Calculated properties

* rhombohedral As2S2Se in R-3m, rhombohedral: PET-MAD-S 1.6+D3(BJ) (machine-learned potential) incompressibility 39 GPa